First-principles data

[r2SCAN meta-GGA] As substituting for Si at the coincidence interface of tetragonal MoSi2(110) with bcc Ta(110), one solute atom per 1.06 nm², matched at 3:7 surface cells, rotated by 24.7°, Ta strained by 1.4% and -3.1% (remark: not checked against measurements; an idealized interface, with no sites tried inside the Ta; the conductor would break within itself first): surface segregation energy of a substitutional solute from bulk MoSi2 onto the MoSi2 fracture surface (< 0 when bound) = -0.87 eV
[r2SCAN meta-GGA] Cu-on-Mo substitution at the tetragonal-MoSi2(110)/3C-SiC(111) coincidence interface, Si-terminated on the SiC side, one solute atom per 0.71 nm², matched at 4:9 surface cells, rotated by 0.1°, SiC strained by -2% and -2.3% (remark: not checked against measurements; an idealized interface, with no sites tried inside the SiC): surface segregation energy of a substitutional solute from bulk MoSi2 onto the MoSi2 fracture surface (< 0 when bound) = -3.03 eV